Compound & Symmetry & Case & Method & Remark & Result \\
\hline
Ba$_{2}$C$_{2}$Br & C2/c, #15 & - & SCAN & doubtful: it includes the strain energy of another functional's geometry & formation energy -0.96 eV per atom \\
(10-10)-oriented Ga$_{2}$NiBa surface & R-3m, #166 & 7.2 Å film & GGA-PBEsol & - & work function 3.37 eV \\